- Ni2ZrAl (Fm-3m), (221) surface, no spin: r2SCAN meta-GGA surface energy 2.07 J/m²